{"compound": "amorphous SiO₂ with 4.1 OH/nm²", "system": "reaction Mo(CO)6 → Mo(CO)5* + CO at a full inhibitor layer of butyl(dimethylamino)dimethylsilane (bound by SiMe2(nBu)(NMe2) + H* → SiC6H15* + C2H7N; 2.1 per nm²), less one molecule per cell,, 1.45 nm² supercell, gas pressure 10 Pa", "method": "transition-state theory on ωB97M-V//r2SCAN+rVV10", "remark": "not checked against measurements; one patch of a glass that a learned potential made; the slab has a lower form; with estimated vibrations", "log10 of the net rate per site in s⁻¹, ignoring competing reactions (150 °C)": -9.3, "log10 of the net rate per site in s⁻¹, ignoring competing reactions (250 °C)": -7.6, "log10 of the net rate per site in s⁻¹, ignoring competing reactions (350 °C)": -6.4}